First-principles data

Calculations on the band of the Mo-N stretch of N bonded to C and Mo (mixed with the C-N stretch of N bonded to C and Mo; rock of CH3 bonded to C; one mode per cell) at the reacting site after the step O-H* + Mo(NtBu)2(NMe2)2 → O-Mo(NtBu)2(NMe2)* + HNMe2 on hydroxylated α-cristobalite SiO₂(101) (single silanols, 4.9 OH/nm²) (supercell cross-section 1.6 nm²) with r²SCAN+rVV10 (remark: not checked against measurements; the product may have lower forms) yield an IR intensity per cell from the dynamic dipole normal to the surface of 4.8 km/mol. Calculations on the band of the bend of SiH bonded to three Ru (mixed with the antisymmetric stretch of H bonded to Ru and Si; symmetric stretch of H bonded to Ru and Si; the highest in wavenumber of 3 such; one mode per cell) at the reacting site before the step Cl* + SiH3* → SiH3Cl (earlier: SiH3Cl dissociates at its bond to Cl) on bare Ru(0001) (1.0 nm² cell) with rev-vdW-DF2 (remark: not checked against measurements) yield an IR intensity per cell from the dynamic dipole normal to the surface of 2.5 km/mol. With r²SCAN+rVV10, we obtain for the band of the antisymmetric C-H stretch of CH3 bonded to Ga (2 modes per cell) at the reacting site before the step AlMe2* → AlMe* + Me* (earlier: AlMe3 monomer dissociates at its bond to Me) on bare amorphous InGaZnO4 (1.2 nm² cell) (remark: not checked against measurements; one small patch, and a learned potential made the glass) an IR intensity per cell from the dynamic dipole normal to the surface of 0.6 km/mol. Calculations on the band of the Si-H stretch of SiH bonded to three Si (4 modes per cell) beside the reacting site before the step GeCl4(g) → GeCl3* + Cl* (at two bonded surface atoms (bare Si and bare Si)) on otherwise H-covered Si(110) (1.3 nm² cell) with rev-vdW-DF2 (remark: not checked against measurements) yield an IR intensity per cell from the dynamic dipole normal to the surface of 38 km/mol. With rev-vdW-DF2, we obtain for the band of the C-C stretch of CH bonded to two C and Pt (mixed with the bend of CH bonded to two C and Pt; the higher in wavenumber of 2 such; one mode per cell) at the reacting site after the step Pt(MeCp)Me3 → C9H15Pt* + H* (Pt(MeCp)Me3 dissociates at a C-H bond of the ring's methyl) on Ir(111)-(2×2)-O (fcc hollow, 1/4 ML) (supercell cross-section 1.0 nm²) (remark: not checked against measurements; the product may have lower forms) an IR intensity per cell from the dynamic dipole normal to the surface of 2.0 km/mol. Calculations on the band of the scissor of NH2 bonded to two Si (one mode per cell) at the reacting site after the step N-H* + MoF6 → N-MoF5* + HF on β-Si₃N₄(0001) surface terminated with 6.0 NH₂ and 6.0 NH per nm² (supercell cross-section 1.5 nm²) with DFT (PBEsol) (remark: not checked against measurements; other bonds also changed, which the equation doesn't show; the product may have lower forms; rough, from few k-points) yield an I_IR per cell (in-plane, x + y) of 100 km/mol. With r²SCAN+rVV10, we obtain for the band of the C-O stretch of O bonded to C and two W (one mode per cell) at the reacting site after the step Ru(dmbd)(CO)3 → Ru(dmbd)(CO)2* + CO* (dmbd = 2,3-dimethylbutadiene) on W(110) with no preadsorbed species (supercell cross-section 1.1 nm²) (remark: not checked against measurements; the product may have lower forms) an IR intensity per cell from the dynamic dipole normal to the surface of 4.5 km/mol. Calculations on the band of the symmetric C-H stretch of CH3 bonded to Al (one mode per cell) at the reacting site after the step AlMe3 → AlMe2* + Me* on bare Mo(110) (1.1 nm² cell) with r²SCAN+rVV10 (remark: not checked against measurements; the product may have lower forms) yield an IR intensity per cell from the dynamic dipole normal to the surface of 8.7 km/mol. With rev-vdW-DF2, we obtain for the band of the Zn-O stretch of OH2 bonded to Zn (mixed with the antisymmetric Zn-O stretch of OH bonded to three Zn; 4 modes per cell) on hydroxylated (10-10) face of wurtzite-phase ZnO with singly coordinated OH at 3.0 nm⁻², bridging OH at 3.0 nm⁻² and molecular H₂O at 3.0 nm⁻² (supercell cross-section 1.3 nm²) (remark: not checked against measurements) an IR intensity per cell from the dynamic dipole normal to the surface of 23 km/mol. Calculations on the band of the Rh-C stretch of CH2 bonded to C and Rh (one mode per cell) at the reacting site after the step ZnEt2 → ZnEt* + Et* on Rh(111) with no preadsorbed species (supercell cross-section 1.0 nm²) with r²SCAN+rVV10 (remark: not checked against measurements; the product may have lower forms) yield an IR intensity per cell from the dynamic dipole normal to the surface of 0.0 km/mol.